Computed values

formula	symmetry	case	functional	remark	result
N₃WY	Pmc2₁	-	SG4	-	median photon energy of the optical transitions 4.889 eV
β-MoSi₂	-	-1.5% uniaxial strain along [11-20]	mTASK	-	median photon energy of the optical transitions 4.032 eV
BrH₄K₅	R3̄m	-	r²SCAN	-	median photon energy of the optical transitions 7.772 eV
BrSbTe	P3m1	-	HSE06+BSE	-	median photon energy of the optical transitions 3.116 eV
O₆SrTa₂	P4/mmm	+1% biaxial strain in the (001) plane	r²SCAN	-	median photon energy of the optical transitions 6.961 eV; strain energy E_s 3.629 meV/atom; average in-plane stress (tensile positive) 4.444 GPa
SrMgSn2Se4	Cmmm	+3% biaxial strain in the (100) plane	LAK	doubtful: so small a gap may close between the k-points	median photon energy of the optical transitions 2.477 eV
CsInSe	P4/nmm	-	HSE06+BSE	-	median photon energy of the optical transitions 3.289 eV
Mg₂O₅Te	Cmcm	-	GGA-PBEsol	-	median photon energy of the optical transitions 9.278 eV
BaZn2As2	P-3m1	+1% biaxial strain in the (0001) plane	r2SCAN-L	-	median photon energy of the optical transitions 3.254 eV; strain energy E_s 0.904 meV/atom; average in-plane stress (tensile positive) 1.016 GPa
BiCl₆MgRb	P312	at 3 GPa	HSE06+BSE	-	median photon energy of the optical transitions 8.040 eV
ordered PbSnS₀.₅Te₁.₅	P4mm	-	LAK	-	median photon energy of the optical transitions 2.434 eV
CdHg2Zn3Se6	Pmm2	-	r²SCAN	-	median photon energy of the optical transitions 4.708 eV
As4GeS8	F-43m	at 4.5 GPa	HSE06+BSE	-	median photon energy of the optical transitions 4.015 eV
HfPtS₃Se₃Zr	Cm	-	rev-vdW-DF2	-	median photon energy of the optical transitions 2.752 eV
Cl₃Ge	R3̄	at 3 GPa	r2SCAN+D3(BJ)	-	median photon energy of the optical transitions 9.103 eV
wolframite-type MgMoO₄	-	-	r²SCAN	-	median photon energy of the optical transitions 6.185 eV
As₄S₃Se₂	C2/c	-	r2SCAN+rVV10	-	median photon energy of the optical transitions 3.997 eV
CdGeP₂	P4̄m2	-	mTASK	-	median photon energy of the optical transitions 5.071 eV
InN₃W	Pmc2₁	+1% biaxial strain in the (001) plane	AK13	-	median photon energy of the optical transitions 4.191 eV
Y2Ga4ScAlN8	Amm2	-3% uniaxial strain along [001]	HLE16	-	median photon energy of the optical transitions 6.583 eV
Ba₂La₂O₅	P2₁/c	-	GGA-PBEsol	-	median photon energy of the optical transitions 7.849 eV
Ba2MgSeO6	Fm-3m	-	r²SCAN	-	median photon energy of the optical transitions 10.01 eV
tetragonal Bi₄O₁₂Ti₃	-	-	GGA-PBEsol	-	median photon energy of the optical transitions 5.350 eV
Cu2GeSSe2	Cmc21	-	rVV10	-	median photon energy of the optical transitions 2.096 eV